Computed values

Crystal; Space group; System; Theory; Remark; Result
isolated Mn adatom at the A step of stepped Au(111) (square microfacet); -; -; transition-state theory on r²SCAN+rVV10; this method missed its lab check on barriers; "hopping rate per path along the step edge, at its foot, at 25 °C 13000 s⁻¹; hopping rate per path along the step edge, at its foot, at 100 °C 680000 s⁻¹; hopping rate per path along the step edge, at its foot, at 250 °C 6e+07 s⁻¹; hopping rate per path along the step edge, at its foot, at 400 °C 7.3e+08 s⁻¹"
amorphous In-Zn oxide (In:Zn = 5:1); -; "In atom (bonded to 5 O; 3.91 Å from the defect) at interstitial H (charge -1; as a hydroxyl; nearest metals Zn at 2.2 Å, In at 2.3 Å, In at 2.6 Å, In at 2.8 Å and In at 3.4 Å)"; r²SCAN; "not checked against measurements; a learned potential made the glass; it may ionize in a larger cell; metals trap two of the electrons, and in HSE06 such forms are almost never as stable as charge +1; without the cell's charged background, about 0.2 eV higher per unit of positive charge; with the core hole its sign may differ"; "initial-state contribution to the In 1s binding energy shift from the average over In atoms in the defect-free film 0.10 eV; change in the atom's initial-state In 1s binding energy on introducing the defect 0.07 eV"
Rh atom dissolved interstitially in amorphous In₂O₃; -; q = +3, ensemble mean over amorphous models, lowest-energy site in each; r²SCAN; "this method missed its lab check; a learned potential made the glass; charge or spin leaves the guest in some cells"; d_NN of Rh 1.94 Å
N on C's site with added H near the interface of nitrided SiO2 on the polar faces of 4H-SiC; -; Si-face 4H-SiC(0001)/nitrided SiO₂ interface 1, 6.4 Å on the 4H-SiC side; r²SCAN; "one site in one model; its depth differs with its charge; not checked against measurements"; E_b (positive = bound) vs. H_i at 4.9 Å depth in 4H-SiC, E_F = E_VBM of 4H-SiC -0.40 eV
vapor-phase protolysis Ni(acac)2 + HCOOH -> Ni(HCOO)(acac) + Hacac; -; Hacac: acetylacetone (enol), acac: acetylacetonate; ωB97M-V//ωB97X-D3(BJ) (ωB97X-V for some structures); "this method missed its lab check on activation energies; the saddle lies below the separated products; a ground state's spin is unsure"; Δ‡H at 298 K (triplet PES, referenced to separated reactants) -7.3 kJ/mol
In-P hydrolysis step in acidic wet etching of InP (modeled by the In(OH)₂(H₂O)-PH₂ cluster) with aqueous H₃O⁺; -; 3 additional explicit water molecules, 1 M etchant, hydrolysis; ωB97M-V/SMD//B3LYP-D4; "this method missed its lab check; includes the metal's uptake of water; the metal may hold too few waters"; "G(TS1) − G(separated reactants), 3 H transfers, 25 °C 52.2 kJ/mol; G_INT − ΣG(isolated reactants) at 25 °C for the intact-bond intermediate with nothing new on the metal apart from water -10.1 kJ/mol; free energy of the product complex with respect to the isolated reactants at 25 °C -15.3 kJ/mol"
TiN-on-TiN(100) thermal ALD (N/Ti-terminated starting surface, TiF₄ pulse then (CH₃)₃CNH₂ pulse); -; doses: 10 Pa for 2 s then 100 Pa for 10 s, with 5 s purges; a mean-field microkinetic model on r²SCAN+rVV10//rev-vdW-DF2 (worse than guessing on published processes); "this model missed its lab check; the model lacks some of a nitride's states, so a lack of growth may be false; no growth of TiN; that may be false, as this functional puts deposition too far uphill"; "net GPC (N, 100 °C) 0.00 atoms/nm²; net GPC (Ti, 100 °C) 0.00 atoms/nm²; net GPC (N, 200 °C) 0.00 atoms/nm²; net GPC (Ti, 200 °C) 0.00 atoms/nm²; net GPC (N, 300 °C) 0.00 atoms/nm²; net GPC (Ti, 300 °C) 0.00 atoms/nm²"
SiCl₃CH₃/C54-TiSi₂(131) (Si/Ti-terminated, axis convention a < b < c); -; -; RPBE//rev-vdW-DF2; the same calculation in rev-vdW-DF2 missed its lab check; "ΔE_ads (negative for stable adsorption) 0.03 eV; E_f (vs. CH₄(g), SiH₄(g), HCl(g), H₂(g)) -1.93 eV"
RhO(cod) adsorbed on Rh(100); -; cod: 1,5-cyclooctadiene; rev-vdW-DF2; this method missed its lab check; formation energy relative to Rh(s), CH₄(g), H₂O(g) and H₂(g) 6.57 eV
the aqueous cleavage of the Si-N bond of Si(NH2)3-NH2 (a cluster model of silicon nitride) by H3PO4; -; no further explicit waters, etchant at 1 mol/L, associative path; ωB97M-V/C-PCM//B3LYP-D4; "this method missed its lab check; the change with temperature is unreliable; ωB97M-V's Si-N barriers are far below those from measured etch rates"; "log10(k_Eyring/s⁻¹) per bond at 80 °C with 1 mol/L etchant 9.3; log10(k_Eyring/s⁻¹) per bond at 160 °C with 1 mol/L etchant 9.9"
reaction Ta(NH2)Cp(CO)2* → TaCp(CO)2* + NH2* on N-terminated ε-TaN(10-11); -; -; harmonic transition-state theory on optB88-vdW//rev-vdW-DF2; "the same calculation in rev-vdW-DF2 missed its lab check on barriers; a pose with a barely broken bond is lower; further bonds break past the saddle"; log10 of the reverse rate coefficient in s⁻¹ per surface site at 300 °C, for unit coverages of the reacting species 2.5
C-doped InAlP₂ (P4̅m2), 3.12% C_P, 6.8×10²⁰ cm⁻³; -; ordered-alloy model without spin-orbit coupling, periodic arrangement of neutral dopant atoms, undoped bulk r2SCAN cell dimensions; LAK on r²SCAN geometries; not checked against measurements; Fermi energy below the valence band edge for jellium doping of the pure host to the same hole density 0.199 eV
amorphous gallium-zinc oxide (1:2 Ga:Zn); -; "O atom (neighbours Zn at 1.86 Å (which has 2 O), Zn at 1.90 Å (4 O), Zn at 2.05 Å (4 O), Zn at 2.10 Å (4 O); 2.67 Å from the defect) at an O vacancy (charge 0; the missing O was bonded to 1 Ga and 3 Zn; nearest metals Zn at 1.4 Å, Ga at 1.7 Å, Zn at 2.5 Å, Zn at 2.7 Å and Zn at 2.8 Å), broadening of 1 eV, energy axis shifted so the ZnO peak matches experiment"; r²SCAN with a full core hole; "such values missed their lab check; a learned potential made the glass"; "oxygen K-edge XAS onset (0.25 Mb cross-section threshold) 531.91 eV; center of mass of the O K-edge XAS spectrum between 528 and 548 eV 538.74 eV; O K-edge XANES peak energy (peak 1 of 2) 534.6 eV; absorption peak position E_peak at the O K edge (peak 2 of 2) 536.7 eV"
N₂O* → N₂* + O* on Ru(0001) precovered with 2.9 PF₃/nm²; -; periodic surface cell of 1.02 square nanometres; harmonic transition-state theory on RPBE//rev-vdW-DF2; -; "log₁₀ of the forward rate constant k_f (s⁻¹) at 200 °C 12.6; log₁₀ of the forward rate constant k_f (s⁻¹) at 300 °C 12.6; log₁₀ of the forward rate constant k_f (s⁻¹) at 400 °C 12.7; log10 of the reverse rate coefficient in s⁻¹ per surface site at 300 °C, for unit coverages of the reacting species -16.2; log10(s_r) at 300 °C, with s_r the reactive sticking coefficient without blocking by the layer -5.0"
F-terminated Si(111) (one F per surface Si atom); -; "etch step (*Si)2SiF2 + Br2(g) → (*Si)SiBrF2 + *SiBr (Br2 breaking the Si-Si back bond; once the site has reacted with 1 F2), lateral cell size: 1.15 nm²"; RPBE//r²SCAN+rVV10; "not checked against measurements; an adsorbed atom starts beneath the surface; other bonds change too"; "ΔE (separated reactants → product) -0.16 eV; reaction energy from separated reactants to product at the most favorable site found -0.18 eV"
In-Ga-Zn oxide (amorphous, 2:1:2 metal atomic ratio); -; O atom (neighbours Zn at 2.01 Å (which has 4 O), In at 2.03 Å (4 O), In at 2.10 Å (5 O)), quenched structure 6, no defects, broadening of 1 eV, energy axis shifted so the ZnO peak matches experiment; LAK with a full core hole on r²SCAN geometries; "not checked against measurements; a learned potential made the glass"; "cross section at the 1st of 4 maxima in the O K-edge NEXAFS spectrum 0.89 Mb; O K-edge XAS peak cross-section (peak 2 of 4) 0.78 Mb; O K-edge NEXAFS cross section at the 3rd of 4 maxima 0.41 Mb; σ_abs at the 4th of 4 O K-edge maxima 0.47 Mb"
In-Ga-Zn oxide (amorphous, 1:3:6 metal atomic ratio); -; "Zn atom (bonded to 4 O; 3.16 Å from the defect) at an O vacancy holding two H (charge 0; as two H on metals; the missing O was bonded to 4 Zn; nearest metals Zn at 1.8 Å, Zn at 2.1 Å, Zn at 2.4 Å, Zn at 2.8 Å and Ga at 3.4 Å)"; r²SCAN; "not checked against measurements; a learned potential made the glass; with the core hole its sign may differ"; "initial-state contribution to the Zn 1s binding energy shift from the average over Zn atoms in the defect-free film 0.14 eV; change in the atom's initial-state Zn 1s binding energy on introducing the defect 0.05 eV"
a single Pd adatom on Hf(0001); -; -; transition-state theory on RPBE with PBEsol's prefactor; "the same calculation in r2SCAN+rVV10 missed its lab check on barriers; the slab's magnetism may be an artefact"; "site-to-site jump frequency per path along the easiest direction at 25 °C 8.9e+07 s⁻¹; site-to-site jump frequency per path along the easiest direction at 100 °C 6.8e+08 s⁻¹; site-to-site jump frequency per path along the easiest direction at 250 °C 7e+09 s⁻¹; site-to-site jump frequency per path along the easiest direction at 400 °C 2.5e+10 s⁻¹"
amorphous gallium-zinc oxide (1:5 Ga:Zn); -; "O atom (bonded to 4 Zn; 3.06 Å from the defect) at interstitial H (charge -1; as a hydroxyl; nearest metals Zn at 2.4 Å, Zn at 2.5 Å, Zn at 2.5 Å, Zn at 2.6 Å and Ga at 2.8 Å)"; LAK on r²SCAN geometries; "such values missed their lab check; a learned potential made the glass; metals trap two of the electrons, and in HSE06 such forms are almost never as stable as charge +1; includes a lasting rearrangement of the glass"; ¹⁷O C_Q -0.74 MHz
titanium silicide Ti₅Si₃; P6₃/mcm; Clᵢ diffusion, slowest diffusion direction, parallel to the (001) plane; r²SCAN+rVV10 + harmonic transition-state theory on rescaled r²SCAN geometries and vibrations; "not checked against measurements; one saddle of the network is mostly a move of host atoms, with an assumed prefactor"; "log10 of the diffusion coefficient in m²/s at 100 °C -95.7; log10 of the diffusion coefficient in m²/s at 400 °C -55.3; log10 of the diffusion coefficient in m²/s at 800 °C -36.5; diffusion activation energy Q (from the slope of the Arrhenius plot at 400 °C) 6.72 eV; base-10 logarithm of the Arrhenius prefactor for diffusion in m²/s at 400 °C -5.0"
interstitial O near the interface of SiO2 on Si0.75Ge0.25(001) strained to Si; -; 0.8 Å into the Si0.75Ge0.25 from interface 2, bonded to 2 Si at charge 0, bonded to 2 Si at charge -2; HSE06; "one site in one model; a metastable level; its rebonding leaves an atom further out short of a bond; this method missed its lab check"; "vertical trap level above E_V of Si₀.₇₅Ge₀.₂₅, charge state -1 → -2 0.76 eV; E_relax after vertical transition (-1 → -2) 0.35 eV; total mass-weighted displacement, -1/-2 2.7 amu^½ Å"
amorphous indium-zinc oxide (1:2 In:Zn); -; "In atom (neighbours O at 2.09, 2.17, 2.17, 2.17 and 2.39 Å; H at 1.92 Å; nearest metal Zn at 2.86 Å; 1.92 Å from the defect) at interstitial H (charge -1; as H on metal; nearest metals In at 1.9 Å, In at 2.0 Å, Zn at 2.8 Å, In at 2.9 Å and Zn at 3.1 Å)"; r²SCAN; "not checked against measurements; a learned potential made the glass; usually not the lowest form at this charge; without the cell's charged background, about 0.2 eV higher per unit of positive charge; with the core hole its sign may differ"; "initial-state contribution to the In 1s binding energy shift from the average over In atoms in the defect-free film -0.16 eV; change in the atom's initial-state In 1s binding energy on introducing the defect -0.14 eV"
lone lead atom on a free-standing one-layer 1H-WSe₂ membrane with a top-side Se vacancy dimer; -; -; RPBE on r²SCAN+rVV10 geometries; the same calculation in r2SCAN+rVV10 missed its lab check; "binding energy at the most stable site, relative to the free atom (positive = bound) 2.14 eV; energy of the transition state for crossing the sheet, with the free atom as zero 3.58 eV; energy change from an adatom on the pristine sheet to the most stable site -1.71 eV; energy of the penetration transition state referenced to the adatom on the pristine sheet 4.00 eV"
an As dangling bond (backed by two Ga and one As) near the interface of Al2O3 on As-terminated GaAs(001); -; 1.2 Å into the GaAs from interface 1, the upper As-terminated (001) face of GaAs against Al2O3, total charge 0, reaction: As• + H2O → As-OH + H; r²SCAN+rVV10; "one path at one site in one model; the released atom ends up bonded, not free; not checked against measurements"; "forward energy barrier 0.87 eV; activation energy for the reverse reaction, E_a,r 0.95 eV; reaction energy -0.08 eV"